* rock-salt CrN (space group Fm-3m), (211) surface: DFT-r2SCAN (remark: may be polar) E$_{surf}$ 3.1 J/m2
* Y$_{2}$Te$_{2}$Se (space group R$\bar{3}$m, rhombohedral): DFT-HSE06 computed band gap 1.4 eV
* silver diphosphide (AgP$_{2}$) (space group P2$_{1}$/c, monoclinic): DFT-r2SCAN net magnetic moment μ 0.0 Bohr magnetons per atom
* WMo4 (space group C2/m): DFT-r2SCAN bulk modulus K 282 GPa
* lutetium trihydride (LuH$_{3}$) (space group P$\bar{3}$c1, trigonal): DFT-HSE06 net magnetic moment μ 0.0 Bohr magnetons per atom
* HgCu$_{2}$GeSe$_{2}$S$_{2}$ (space group C2, monoclinic): r2SCAN+rVV10 net magnetic moment μ 0.0 Bohr magnetons per atom
* Co2PdPt3 (space group P4/mmm), double counting: fixed, kelvin: 600: r2SCAN+DMFT at 600 K with a fixed double counting magnetic-ion share of the DMFT DOS at the gap edge where that share is smaller (0 if gapless or if a wide band sets the gap) 0.00 %
* Ta$_{3}$B$_{4}$ (space group Immm, orthorhombic), (010)-oriented surface: DFT-r2SCAN E$_{surf}$ 3.7 J/m2
* InCd$_{2}$AgS$_{4}$ (space group Pmn2$_{1}$, orthorhombic): DFT-r2SCAN atomic volume 25 Å^3/atom
* Mn$_{2}$Tl$_{2}$O$_{7}$ (space group Fd$\bar{3}$m, cubic): DFT-HSE06 atomic volume 11 Å^3/atom
* MoMg$_{2}$O$_{4}$ (space group P4$_{1}$22, tetragonal): r2SCAN+U atomic volume 11 Å^3/atom
* Ti2In3 (space group P4/m): DFT-PBEsol net magnetic moment μ 0.0 Bohr magnetons per atom